Calculated properties

formula & space group & case & theory & remark & formation energy [eV/atom] \\
\hline
monoclinic MoSeTe & Pm, monoclinic & isolated sheet, 1 layer & DFT-LDA & doubtful: it includes the strain energy of another functional's geometry & -0.45 \\